1. reaction MoO(Cp)* → Mo(Cp)* + O* on Mo(321): optB88-vdW//rev-vdW-DF2 (remark: this method puts whole depositions too far uphill) surface reaction energy ΔE, each adsorbate in its own cell 0.07 eV